Calculations on cubic MgZnFe4O8 (#216) with r²SCAN+U yield a density of 4.84 g/cm³ and an energy above competing phases of 20 meV/atom. Calculations on Y2Mg2Ti (I4/mmm) with DFT-PBEsol yield a density of 3.72 g/cm³, an energy above competing phases of 122 meV/atom and a states at Fermi level of 0.62 per eV per atom. With DFT-r2SCAN, we obtain for tetragonal ordered Sr0.5Ca0.5O2 (#123) a density of 4.08 g/cm³ and a cohesive energy of 4.57 eV/atom. Calculations on tetragonal Ti2MoTl (#123) with DFT-r2SCAN yield a density of 9.32 g/cm³, an energy above competing phases of -50 meV/atom, a cohesive energy of 4.41 eV/atom and a states at Fermi level of 0.42 per eV per atom. Calculations on tetragonal YTh2Si2 (#127) with DFT-r2SCAN yield a density of 8.02 g/cm³, an energy above competing phases of 8 meV/atom, a cohesive energy of 5.78 eV/atom and a states at Fermi level of 0.69 per eV per atom. Calculations on cubic YZrFe4 (#216) with DFT-r2SCAN yield a density of 7.09 g/cm³, an energy above competing phases of 36 meV/atom, a cohesive energy of 4.82 eV/atom and a states at Fermi level of 0.30 per eV per atom. Calculations on orthorhombic Co2CuGe2 (#51) with DFT-r2SCAN yield a density of 8.63 g/cm³, an energy above competing phases of 24 meV/atom, a cohesive energy of 4.27 eV/atom and a states at Fermi level of 0.41 per eV per atom. Calculations on rhombohedral TaSe (#166) with r²SCAN+rVV10 yield a density of 10.27 g/cm³, an energy above competing phases of 62 meV/atom, a cohesive energy of 6.21 eV/atom and a states at Fermi level of 0.34 per eV per atom. Calculations on Li3ScCl6 (C2) with DFT-r2SCAN yield a density of 2.22 g/cm³, an energy above competing phases of 1 meV/atom and a cohesive energy of 3.87 eV/atom. With DFT-r2SCAN, we obtain for Mg2ScSbO6 (R3) a density of 4.71 g/cm³, an energy above competing phases of -4 meV/atom and a cohesive energy of 5.45 eV/atom. With r²SCAN+rVV10, we obtain for Tl2ThTe3 (C2/m) a density of 7.68 g/cm³, an energy above competing phases of -30 meV/atom and a cohesive energy of 4.02 eV/atom. Calculations on Ti3TaN (Pm-3m) with DFT-r2SCAN yield a density of 7.79 g/cm³, an energy above competing phases of 77 meV/atom, a cohesive energy of 6.16 eV/atom and a states at Fermi level of 0.52 per eV per atom. Calculations on Sr2CuNiN2 (P21/m) with DFT-r2SCAN yield a density of 5.13 g/cm³, an energy above competing phases of 4 meV/atom and a cohesive energy of 4.22 eV/atom. With DFT-r2SCAN, we obtain for monoclinic BiZnO2Cl (#11) a density of 6.09 g/cm³, an energy above competing phases of 56 meV/atom and a cohesive energy of 3.59 eV/atom. With DFT-r2SCAN, we obtain for NiAs-type PtSn (P63/mmc) a density of 12.84 g/cm³, an energy above competing phases of -84 meV/atom, a cohesive energy of 5.08 eV/atom and a states at Fermi level of 0.34 per eV per atom. Experimentally, PtSn (P63/mmc) has a density of 13.18 g/cm³ (niggliite, nickeline group). With DFT-r2SCAN, we obtain for orthorhombic LaNiGa (#62) a density of 7.56 g/cm³, an energy above competing phases of 41 meV/atom, a cohesive energy of 4.38 eV/atom and a states at Fermi level of 0.62 per eV per atom. Calculations on α-CoSn3 with r²SCAN+rVV10 yield a density of 8.36 g/cm³, an energy above competing phases of 40 meV/atom, a cohesive energy of 3.81 eV/atom and a states at Fermi level of 0.33 per eV per atom. Calculations on Cs2Te2 (P63/mmc) with r²SCAN+rVV10 yield a density of 4.32 g/cm³ and a cohesive energy of 2.70 eV/atom. With DFT-r2SCAN, we obtain for tetragonal Zr5Te4 (#87) a density of 7.01 g/cm³, an energy above competing phases of -21 meV/atom, a cohesive energy of 5.13 eV/atom and a states at Fermi level of 0.62 per eV per atom. With DFT-r2SCAN, we obtain for orthorhombic TiSn2 (#70) a density of 7.04 g/cm³, an energy above competing phases of 42 meV/atom, a cohesive energy of 3.95 eV/atom and a states at Fermi level of 0.67 per eV per atom. Calculations on BaBe2Si2O7 (Pmn21) with DFT-r2SCAN yield a density of 4.01 g/cm³, an energy above competing phases of -39 meV/atom and a cohesive energy of 6.40 eV/atom. When BaBe2Si2O7 (barylite, Pna21) is measured, the density is 4.038 g/cm³ (calculated from X-ray cell). With r²SCAN+rVV10, we obtain for trigonal lithium potassium sulfate (#159) a density of 2.45 g/cm³, an energy above competing phases of -4 meV/atom and a cohesive energy of 4.52 eV/atom. When KLiSO4 (P63) is measured, the density is 2.393 g/cm³. With r²SCAN+rVV10, we obtain for orthorhombic ScTeS (#63) a density of 4.54 g/cm³, an energy above competing phases of 92 meV/atom, a cohesive energy of 4.80 eV/atom and a states at Fermi level of 0.26 per eV per atom. Calculations on tetragonal ditungsten boride (#87) with DFT-r2SCAN yield a density of 17.08 g/cm³, an energy above competing phases of -14 meV/atom, a cohesive energy of 7.64 eV/atom and a states at Fermi level of 0.52 per eV per atom. Experimentally, W2B (γ, tetragonal, I4/mcm) has a density of 17.14 g/cm³.